Relaxed structures from a DFT study of a free-standing (100) film of 3 cation layers cut from tetragonal (P42/nmc) HfO2; indexed on a 3.6 × 3.6 × 5.2 Å cell, bare

They can include metastable forms, forms that only their symmetry keeps from distorting, and reference structures, such as a clean host or a free molecule. Many lattices were held, and may come from another functional. Learned potentials proposed many of the starting structures, and made any amorphous part.

A film (6 Hf and 12 O atoms), relaxed in r2SCAN+rVV10:
18
Lattice="5.1571 0 0 0 7.1306 0 0 0 19.4" pbc="T T F"
O 2.06 1.941 7.017
O 1.099 4.836 7.723
O 3.656 5.816 7.661
Hf 2.573 3.591 8.017
Hf 2.829 0.461 8.08
O 4.098 1.96 8.493
Hf 5.114 5.481 9.163
O 1.256 0.099 9.337
O 1.465 2.96 9.626
O 3.654 4.201 9.774
O 3.864 7.061 10.063
Hf 0.006 1.679 10.237
O 1.022 5.2 10.907
Hf 2.291 6.698 11.32
Hf 2.546 3.569 11.383
O 1.463 1.344 11.739
O 4.02 2.323 11.677
O 3.059 5.218 12.383

A film (6 Hf and 12 O atoms), relaxed in r2SCAN+rVV10:
18
Lattice="5.1571 0 0 0 7.1306 0 0 0 19.2" pbc="T T F"
O 2.055 5.234 7.013
O 1.698 1.711 7.498
O 4.338 2.939 7.453
Hf 2.451 6.973 7.817
O 4.346 0.089 8.008
Hf 2.58 3.6 7.994
Hf 5.122 1.779 8.783
O 3.467 4.792 9.417
O 1.417 7.124 9.534
O 1.093 3.525 9.59
O 3.38 2.041 9.887
Hf 0.039 5.315 10.466
Hf 2.57 0.323 11.212
Hf 2.675 3.578 11.204
O 4.444 6.994 11.213
O 1.828 5.483 11.573
O 4.455 4.109 11.792
O 2.101 1.935 12.187
